First-principles data

crystal  system  theory  remark  nearest-neighbor distance dNN of the projectile at 290.8 fs [Å]
bare (100) face of Si with tilted dimers in p(2×2) periodicity  one impact of a neutral 50 eV Ar atom, incident at 55° from the normal, on a line that passes 1.52 Å from Si 0.7 Å below the top and 1.34 Å from Si 1.4 Å below the top, slab at 0 K, depths below the host's highest atom, negative above it  r2SCAN molecular dynamics  one trajectory, not a mean  3.99